First-principles data

Task: estimate the r2SCAN result for Ti₆Ge₂As (P-62m, #189).
Answer: enthalpy of formation -0.78 eV atom⁻¹

Task: estimate the r2SCAN result for SrNiPt₂Ga₄ (R-3m, #166).
Answer: bare Drude plasma energy 5.08 eV, lowest unscreened intraband plasma energy over electric-field directions 2.41 eV, lowest bulk plasmon energy 14.33 eV, −ε1/ε2 at 633 nm 0.09, solar absorptance at zero transmittance 40 % and visible light transmission (VLT) through a 10 nm film 34 %

Q: What does r2SCAN give for HfCoSi₃ (Cmmm, #65)?
A: The σ_abs/V for a small spherical nanoparticle in water at λ = 400–700 nm is 11 μm²/μm³ and the σ_abs/V for a small spherical nanoparticle in water at λ = 700–1350 nm is 5.5 μm²/μm³.

In experiments on Ba3Al2As4 (orthorhombic), the density is 4.909 g/cm³ (200 K, from X-ray cell).
Task: estimate the r2SCAN+rVV10 result for Ba3Al2As4 (C2/c).
Answer: convex hull distance ΔE_hull 10 meV per atom, cohesive energy 4.11 eV atom⁻¹ and ρ_calc 4.75 g/cm³

Task: estimate the r2SCAN result for MgCd2OsO6 (P21/c).
Answer: shortest Os–O distance 1.90 Å, shortest Mg–O distance 2.05 Å and shortest Cd–O distance 2.24 Å

Q: What does r2SCAN+rVV10 give for Ca2AuTe (Cmcm)?
A: The intraband plasma frequency is 3.10 eV, the Fermi-surface rms average of vF is 5.07 ×10⁵ m/s, the electrical resistivity times electron MFP is 30.4 ×10⁻¹⁶ Ω m², the ωp,min is 0.91 eV, the largest principal plasma frequency is 3.92 eV and the product of resistivity and electron mean free path along the most favourable axis is 18.8 ×10⁻¹⁶ Ω m².

Q: What does r2SCAN+rVV10 give for La4SiSe2S (P2/m)?
A: The mean Bader effective charge QB of La is 1.58 e, the mean Bader effective charge QB of Si is -1.93 e, the mean Bader effective charge QB of Se is -1.43 e and the mean Bader effective charge QB of S is -1.52 e.

Q: What does r2SCAN give for Ba2Ti3Nb4O18 (P21/c)?
A: The electron effective mass is 1.60 mₑ.

Q: What does r2SCAN give for LiCd₂IO₆ (R-3, #148)?
A: The conduction-band effective mass parallel to the ab plane is 0.34 mₑ and the c-axis electron effective mass is 0.33 mₑ.

Q: What does HSE06 give for CsSnAs (C2/m, #12)?
A: The calculated minimum vertical gap between the valence and conduction bands is 0.31 eV, the calculated E_gap with SO coupling is 0.30 eV and the calculated minimum vertical band gap in the presence of SOC is 0.30 eV.

Task: estimate the r2SCAN+U result for RbSrTiF6 (Imma).
Answer: splitting between the top valence band and the next same-spin band 0.00 eV

Task: estimate the r2SCAN result for YSc₄As₅ (Immm, #71).
Answer: shear modulus 59.3 GPa, modulus of elasticity in tension 146 GPa, lateral contraction ratio ν 0.23, ρ_calc 4.99 g/cm³, bulk modulus 88.8 GPa and universal anisotropy index A^U 0.37